Calculated properties

With LDA on r2SCAN+rVV10 geometries, we obtain for a wurtzite-phase Al0.67Sc0.33N(0001) layer between two molybdenum (110) contacts held at the same potential (8 cation planes thick, ordered alloy with zigzag chains of the rarer cation, bcc Mo strained to fit the film, abrupt single-domain model, with Al in place of all the outermost cations at its top interface) (remark: not checked against measurements) an up-minus-down polarization difference in n-type SBH, averaged over both electrodes of -0.07 eV and an energy of the up-polarized state relative to the down-polarized state of 0.03 J/m^2.
With RPBE on r2SCAN+rVV10 geometries, we obtain for a short-circuited Mo(110)/Hf0.5Zr0.5O2(001)/Mo(110) capacitor with a polar Pca2_1 film (8 cation planes thick, ordered alloy, bcc Mo strained to fit the film, abrupt single-domain model, polarization counted from cubic fluorite, with Mo in place of all the outermost cations and 1 O added for each outermost cation at its top interface) (remark: not checked against measurements; sensitive to spin) an up-minus-down polarization difference in n-type SBH, averaged over both electrodes of -0.05 eV.
With PBEsol on r2SCAN+rVV10 geometries, we obtain for a ferroelectric Pca2_1 Hf0.5Zr0.5O2(001) film sandwiched between Ti-terminated TiN(111) electrodes under short-circuit conditions (8 cation planes thick, ordered alloy, rock-salt TiN strained to fit the film, abrupt single-domain model, polarization counted from cubic fluorite, with Nb in place of the metal of the electrode's first plane at its top interface) (remark: not checked against measurements) an up-minus-down polarization difference in n-type SBH, averaged over both electrodes of 0.63 eV and an energy of the up-polarized state relative to the down-polarized state of -0.33 J/m^2.
Calculations on a short-circuited V(001)/PbZr0.5Ti0.5O3(001)/V(001) capacitor with a tetragonal P4mm film (16 cation planes thick, ending in (Zr,Ti)O2 below and PbO above, ordered alloy, bcc V strained to fit the film, single domain) with LDA on r2SCAN+rVV10 geometries (remark: not checked against measurements; the electrode is strained by up to 5.3%; a band edge is near the Fermi level in r2SCAN+rVV10, so carriers may spill into the film; an interface reacted; carriers spilled into the film in r2SCAN+rVV10, so barriers and fields reflect a pinned band edge, not the interface) yield an up-minus-down polarization difference in n-type SBH, averaged over both electrodes of -0.08 eV.